Task: estimate the r2SCAN result for interstitial Ru in CaF2 [Fm-3m] (remark: the spin is unsure; a lower state may be missing).
Answer: unpaired electron number in the q = +4 state 0.0, unpaired electron number in the q = +3 state 1, unpaired electron number in the q = +2 state 2, unpaired electron number in the q = +1 state 3, unpaired electron number in the q = 0 state 2 and unpaired electron number in the q = -2 state 0.0

Task: estimate the r2SCAN result for a W(Al) center in sapphire (alumina) (remark: the spin is unsure).
Answer: unpaired electron number in the q = -3 state 0.0 and unpaired electron number in the q = -4 state 1

Q: What does r2SCAN give for a B(O) center in monoclinic zirconia (Wyckoff position 4e, coordinated by 3 Zr and 1 O at an average distance of 2.21 Å)?
A: The unpaired electron number in the q = +5 state is 0.0, the unpaired electron number in the q = +3 state is 0.0, the unpaired electron number in the q = +1 state is 0.0, the unpaired electron number in the q = 0 state is 1, the unpaired electron number in the q = -1 state is 0.0 and the unpaired electron number in the q = -3 state is 0.0.

Task: estimate the r2SCAN result for a Rh(Zn) center in rhombohedral indium gallium zinc oxide [R3m, No. 160] (remark: the spin is unsure).
Answer: unpaired electron number in the q = +3 state 0.0, unpaired electron number in the q = +2 state 1, unpaired electron number in the q = +1 state 2, unpaired electron number in the q = 0 state 1, local magnetic moment on the Rh atom in charge state +2, within its PAW sphere 0.64 μ_B and local magnetic moment on the Rh atom in charge state +1, within its PAW sphere 1.42 μ_B

Q: What does r2SCAN+rVV10 give for a Zr(Cd) center in hexagonal cadmium sulfide (remark: the spin is unsure)?
A: The unpaired electron number in the q = +2 state is 0.0 and the unpaired electron number in the q = +1 state is 1.

Q: What does r2SCAN give for a F(P) center in zinc-blende boron phosphide [F-43m, No. 216]?
A: The unpaired electron number in the q = +1 state is 1, the unpaired electron number in the q = 0 state is 0.0, the unpaired electron number in the q = -1 state is 1, the local magnetic moment on the F atom in charge state +1, within its PAW sphere is 0.03 μ_B and the local magnetic moment on the F atom in charge state -1, within its PAW sphere is 0.03 μ_B.

Task: estimate the r2SCAN result for a Bi(Ga) center in CuAu-I GaAlAs2 (alloy with an ordered atomic arrangement).
Answer: unpaired electron number in the q = +2 state 0.0, unpaired electron number in the q = +1 state 1, unpaired electron number in the q = 0 state 0.0 and local magnetic moment on the Bi atom in charge state +1, within its PAW sphere -0.01 μ_B

Q: What does r2SCAN+rVV10 give for a N(S) center in 3R-molybdenum disulfide [R3m, No. 160] (Wyckoff 3a site, 3-fold coordinated by Mo, mean neighbour distance 2.40 Å)?
A: The unpaired electron number in the q = 0 state is 1, the unpaired electron number in the q = -1 state is 0.0 and the local magnetic moment on the N atom in charge state 0, within its PAW sphere is 0.21 μ_B.

Q: What does r2SCAN give for a Cl(N) center in monoclinic GaAl7N8 [Cm, No. 8] (ordered alloy, 4b site with 3 Al and 1 Ga nearest neighbors at an average distance of 1.90 Å)?
A: The unpaired electron number in the q = +1 state is 1 and the local magnetic moment on the Cl atom in charge state +1, within its PAW sphere is 0.00 μ_B.

Task: estimate the r2SCAN result for a Cr(Ti) center in cubic strontium titanate.
Answer: unpaired electron number in the q = +2 state 0.0, unpaired electron number in the q = +1 state 1, unpaired electron number in the q = 0 state 2, unpaired electron number in the q = -1 state 3, local magnetic moment on the Cr atom in charge state +1, within its PAW sphere 1.02 μ_B and local magnetic moment on the Cr atom in charge state 0, within its PAW sphere 1.80 μ_B

Q: What does r2SCAN+rVV10 give for a Ta(i) center in trigonal tellurium [P3_121, No. 152] (remark: the spin is unsure; a lower state may be missing)?
A: The unpaired electron number in the q = +3 state is 0.0, the unpaired electron number in the q = +2 state is 1, the unpaired electron number in the q = +1 state is 0.0, the unpaired electron number in the q = 0 state is 1, the unpaired electron number in the q = -1 state is 0.0 and the local magnetic moment on the Ta atom in charge state +2, within its PAW sphere is 0.38 μ_B.

Task: estimate the r2SCAN result for a S(Si) center in diamond cubic silicon.
Answer: unpaired electron number in the q = +2 state 0.0, unpaired electron number in the q = +1 state 1, unpaired electron number in the q = 0 state 0.0 and local magnetic moment on the S atom in charge state +1, within its PAW sphere 0.07 μ_B

Q: What does r2SCAN give for a Na(i) center in cubic cuprous oxide [Pn-3m, No. 224] (remark: a lower state may be missing)?
A: The unpaired electron number in the q = +1 state is 0.0, the unpaired electron number in the q = 0 state is 1 and the local magnetic moment on the Na atom in charge state 0, within its PAW sphere is 0.00 μ_B.

Task: estimate the r2SCAN result for Nb on Zn's site in wurtzite ZnO [P63mc] (remark: the spin is unsure).
Answer: unpaired electron number in the q = +3 state 0.0 and unpaired electron number in the q = +2 state 1

Task: estimate the r2SCAN result for a Ru(i) center in wurtzite beryllium oxide [P6_3mc, No. 186] (remark: the spin is unsure; a lower state may be missing).
Answer: unpaired electron number in the q = +5 state 3, unpaired electron number in the q = +4 state 2, unpaired electron number in the q = +3 state 1, unpaired electron number in the q = +2 state 0.0, unpaired electron number in the q = +1 state 1 and unpaired electron number in the q = 0 state 0.0

Task: estimate the r2SCAN+rVV10 result for As on In's site in zinc-blende InSb [F-43m] (remark: a lower state may be missing).
Answer: unpaired electron number in the q = +2 state 0.0, unpaired electron number in the q = +1 state 1 and local magnetic moment on the As atom in charge state +1, within its PAW sphere 0.06 μ_B

Q: What does r2SCAN give for Ga on Ba's site in tetragonal BaTiO3 [P4mm] (remark: the perfect host is probably unstable at 0 K)?
A: The unpaired electron number in the q = +1 state is 0.0, the unpaired electron number in the q = 0 state is 1 and the unpaired electron number in the q = -1 state is 0.0.

Q: What does r2SCAN+rVV10 give for a Fe(i) center in zinc-blende indium phosphide (remark: a lower state may be missing)?
A: The unpaired electron number in the q = +2 state is 4, the unpaired electron number in the q = +1 state is 3, the local magnetic moment on the Fe atom in charge state +2, within its PAW sphere is 3.20 μ_B and the local magnetic moment on the Fe atom in charge state +1, within its PAW sphere is 2.79 μ_B.

Task: estimate the r2SCAN result for a B(i) center in alpha-silicon nitride (remark: the spin is unsure; a lower state may be missing; the guest may have taken a host atom's site).
Answer: unpaired electron number in the q = +1 state 0.0

Q: What does r2SCAN give for interstitial Ti in α-quartz GeO2 [P3121] (remark: the spin is unsure; a lower state may be missing)?
A: The unpaired electron number in the q = +4 state is 0.0, the unpaired electron number in the q = +2 state is 0.0, the unpaired electron number in the q = +1 state is 1, the unpaired electron number in the q = 0 state is 0.0 and the local magnetic moment on the Ti atom in charge state +1, within its PAW sphere is 0.87 μ_B.

Task: estimate the r2SCAN result for an Ag(i) center in monoclinic InAl7N8 [Cm, No. 8] (alloy with an ordered atomic arrangement) (remark: the spin is unsure; a lower state may be missing).
Answer: unpaired electron number in the q = +1 state 0.0 and unpaired electron number in the q = 0 state 1

Q: What does r2SCAN give for Na on Ge's site in zinc-blende GeSi [F-43m]?
A: The unpaired electron number in the q = -1 state is 0.0, the unpaired electron number in the q = -2 state is 1 and the local magnetic moment on the Na atom in charge state -2, within its PAW sphere is 0.01 μ_B.

Task: estimate the r2SCAN result for W on Hf's site in HfO2 [Pca21] (remark: the spin is unsure).
Answer: unpaired electron number in the q = +2 state 0.0, unpaired electron number in the q = +1 state 1, unpaired electron number in the q = 0 state 2, unpaired electron number in the q = -1 state 3, unpaired electron number in the q = -2 state 2 and unpaired electron number in the q = -3 state 1

Q: What does r2SCAN give for a B(As) center in B3 aluminum arsenide (remark: the spin is unsure)?
A: The unpaired electron number in the q = 0 state is 2, the unpaired electron number in the q = -1 state is 1, the unpaired electron number in the q = -2 state is 0.0 and the local magnetic moment on the B atom in charge state 0, within its PAW sphere is 0.32 μ_B.